DFT results

Calculations on tetragonal ordered Mg0.8Zn0.2O (I4/m, #87) with GGA-PBEsol yield a minimum optical phonon frequency ω_min at the Γ point (imaginary modes negative) of 192.5 1/cm, an average ε∞ of 3.618, a zero-frequency electronic refractive index (directional average) of 1.902 and an optical anisotropy Δn (ne − no) of 0.020.
Calculations on VGaO3 (R-3) with GGA-PBEsol yield a minimum optical phonon frequency ω_min at the Γ point (imaginary modes negative) of 72.00 1/cm.
With r²SCAN, we obtain for monoclinic RbC2O2 (C2/m, #12) (remark: doubtful: it relaxed to a cell whose proportions differ from the given one's by over 8%) a minimum optical phonon frequency ω_min at the Γ point (imaginary modes negative) of 73.54 1/cm, an average ε∞ of 2.597 and a zero-frequency electronic refractive index (directional average) of 1.611.
With r²SCAN, we obtain for rhombohedral Ca2LaTaO6 (R-3, #148) a minimum optical phonon frequency ω_min at the Γ point (imaginary modes negative) of 117.8 1/cm, a direction-averaged lattice contribution to the thermal conductivity at room temperature of 3.533 W/(m·K), an in-plane (⊥ c) lattice thermal conductivity at room temperature of 3.548 W/(m·K), a κL along the c axis at room temperature of 3.503 W/(m·K) and an orientation-averaged phonon thermal conductivity at room temperature for isotopically pure material of 3.535 W/(m·K).
With r²SCAN, we obtain for Sr3Ga2SnPb (Imm2) a minimum optical phonon frequency ω_min at the Γ point (imaginary modes negative) of 40.32 1/cm.
Calculations on orthorhombic TaNb2Au6Ga3 (Cmmm, #65) with GGA-PBEsol yield a minimum optical phonon frequency ω_min at the Γ point (imaginary modes negative) of 59.82 1/cm.
Calculations on bcc SF6 (Im-3m) (at 2 GPa) with r2SCAN+D3(BJ) yield a minimum optical phonon frequency ω_min at the Γ point (imaginary modes negative) of -58.59 1/cm.
Calculations on rhombohedral Ga2NP (R3m, #160) (+3% biaxial strain in the (0001) plane) with SevenNet-0 (machine-learned potential) yield a minimum optical phonon frequency ω_min at the Γ point (imaginary modes negative) of 60.64 1/cm.